formula & symmetry & method & volume [Å³/atom] \\
\hline
OsNd₂Si₂ & C2/m & r²SCAN & 22 \\
CuGeAsTe & R3m & r2SCAN+rVV10 & 24 \\